Computed values

Formula & Space group & Case & Method & Remark & m$_{e}$* [m_0] & experiment \\
\hline
willemite-II Si$_{3}$N$_{4}$ & - & +2.4% (111) biaxial strain & PBEsol & - & 0.75 & Si3N4 (amorphous): electron mass = 0.5 m_e (film, approximate value) \\
SnSiO$_{4}$ & C2 & +3% uniaxial deformation along [001], cell otherwise fixed & MS2 & - & 0.64 & - \\
SrY$_{2}$SnO$_{6}$ & R32 & - & r2SCAN & - & 0.47 & - \\
LuYAl2O6 & P4/mmm & - & r2SCAN+rVV10 & - & 0.47 & - \\
Al$_{2}$BN$_{3}$ & P3m1 & external pressure of 8 GPa & mBJ & - & 0.41 & - \\
LaCuOS & P4/nmm & - & AM05 & - & 0.60 & - \\
Y$_{2}$InGaO$_{6}$ & R3 & external pressure of 4 GPa & WC & - & 0.34 & - \\
GeC & P3m1 & - & r2SCAN+D3(BJ) & - & 0.42 & - \\
ScNbO$_{4}$ & P$\bar{4}$m2 & external pressure of 2 GPa & GLLB-SC & doubtful & 0.94 & - \\
Fe$_{2}$Se$_{3}$O$_{9}$ & P6$_{3}$/m & - & PBEsol & not the ground state & 1.71 & - \\
monoclinic NaN$_{3}$ & - & - & rev-vdW-DF2 & - & 1.03 & - \\
Ba$_{3}$Ga$_{3}$Si$_{2}$VO$_{14}$ & P321 & - & LDA & doubtful & 1.60 & - \\